[r2SCAN+rVV10] monoclinic AgUBr6 (C2, #5): density = 5.45 g/cm³, energy above competing phases = -26 meV/atom, cohesive energy = 3.44 eV/atom
[r2SCAN meta-GGA] monoclinic Li3Fe2CrO6 (C2/m, #12): density = 4.35 g/cm³, cohesive energy = 4.94 eV/atom
[r2SCAN+rVV10] tetragonal CsNiAs (P4/nmm, #129): density = 4.57 g/cm³, energy above competing phases = 50 meV/atom, cohesive energy = 3.33 eV/atom, states at Fermi level = 0.60 per eV per atom
[r2SCAN+rVV10] tetragonal Mg4CdSe5 (I-4, #82): density = 3.79 g/cm³, energy above competing phases = 19 meV/atom, cohesive energy = 3.51 eV/atom
[r2SCAN meta-GGA] alpha-gadolinium pyrosilicate: density = 5.91 g/cm³, energy above competing phases = -24 meV/atom, cohesive energy = 6.83 eV/atom [experiment: density 5.99 g/cm³ (type B (triclinic), powder, X-ray density)]
[r2SCAN meta-GGA] orthorhombic LiIn2I3 (Pnma, #62): density = 4.51 g/cm³, energy above competing phases = 32 meV/atom, cohesive energy = 2.48 eV/atom
[r2SCAN meta-GGA] cubic PdCu3Ga8 (Pm-3m, #221): density = 7.30 g/cm³, energy above competing phases = -2 meV/atom, cohesive energy = 3.40 eV/atom, states at Fermi level = 0.29 per eV per atom
[r2SCAN+rVV10] orthorhombic SrAg2SiS4 (I222, #23): density = 4.43 g/cm³, energy above competing phases = -14 meV/atom, cohesive energy = 4.20 eV/atom [experiment: SrAg2SiS4 (tetragonal, I-42m): density 4.379 g/cm³ (X-ray density)]
[r2SCAN+rVV10] orthorhombic LuCo3NiB (Cmmm, #65): density = 9.79 g/cm³, energy above competing phases = 39 meV/atom, cohesive energy = 5.44 eV/atom, states at Fermi level = 0.49 per eV per atom
[r2SCAN meta-GGA] rhombohedral Sc3Rh4Cu (R-3m, #166): density = 8.21 g/cm³, energy above competing phases = -3 meV/atom, cohesive energy = 5.56 eV/atom, states at Fermi level = 0.39 per eV per atom
[r2SCAN meta-GGA] tetragonal Zr2TaN3 (I4/mmm, #139): density = 9.72 g/cm³, cohesive energy = 7.20 eV/atom, states at Fermi level = 0.348 per eV per atom
[r2SCAN+rVV10] rhombohedral K4ZnAs2 (R-3m, #166): density = 2.47 g/cm³, energy above competing phases = -50 meV/atom, cohesive energy = 2.21 eV/atom
[DFT (PBEsol)] CrNi27Si26 (Pm-3m): density = 6.60 g/cm³, energy above competing phases = 202 meV/atom, states at Fermi level = 0.30 per eV per atom
[r2SCAN+rVV10] orthorhombic SrCaMgP2 (Cmc2_1, #36): density = 2.89 g/cm³, energy above competing phases = -21 meV/atom, cohesive energy = 3.90 eV/atom
[HSE06+D3] orthorhombic MnW17Se36 (Amm2, #38): density = 9.67 g/cm³
[r2SCAN meta-GGA] cubic LaAlO3 (Pm-3m): density = 6.54 g/cm³, energy above competing phases = -67 meV/atom, cohesive energy = 6.82 eV/atom [experiment: LaAlO3 (rhombohedral perovskite, R-3c): density 6.51 g/cm³]
[r2SCAN+rVV10] tetragonal K2BaTa2O7 (I4/mmm, #139): density = 6.56 g/cm³, energy above competing phases = -31 meV/atom, cohesive energy = 6.44 eV/atom
[r2SCAN meta-GGA] tetragonal TaIr3Al2 (P4/mmm, #123): density = 15.86 g/cm³, energy above competing phases = -3 meV/atom, cohesive energy = 7.03 eV/atom, states at Fermi level = 0.26 per eV per atom
[r2SCAN+rVV10] cubic Zn3BeTe4 (P-43m, #215): density = 5.56 g/cm³, energy above competing phases = 11 meV/atom, cohesive energy = 2.86 eV/atom
[r2SCAN meta-GGA] PdSi15C16 (I-42m): density = 3.55 g/cm³, energy above competing phases = 173 meV/atom, cohesive energy = 6.25 eV/atom
[r2SCAN meta-GGA] orthorhombic Zr4NiN2 (Cmcm, #63): density = 7.12 g/cm³, cohesive energy = 6.59 eV/atom, states at Fermi level = 0.586 per eV per atom
[r2SCAN+rVV10] K3TeCl (P21/m): density = 2.40 g/cm³, energy above competing phases = 56 meV/atom, cohesive energy = 2.90 eV/atom
[r2SCAN meta-GGA] Mn2V3O8 (P63mc): density = 4.72 g/cm³, energy above competing phases = 32 meV/atom, cohesive energy = 5.76 eV/atom
[r2SCAN+rVV10] tetragonal Y5Rh2Bi (I4/mcm, #140): density = 7.00 g/cm³, energy above competing phases = 24 meV/atom, cohesive energy = 5.25 eV/atom, states at Fermi level = 0.89 per eV per atom